DFT results

Calculations on a (010) surface slab of CuHf2Ge (about 8 Å thick (on the ordered crystal's own axes), with Au for the outermost Cu) with HSE06 yield a calculated band gap of 0.00 eV.
Calculations on cubic PdIrHfSc (F-43m) with vdW-DF-C09 yield a calculated band gap of 0.00 eV.
With PBEsol0, we obtain for monoclinic Al2Li2Se3S (C2) a calculated band gap of 4.63 eV.
Calculations on the tetragonal RuNb5 (110) surface (P4/mmm) (4.5 Å film) with r2SCAN yield a calculated band gap of 0.00 eV.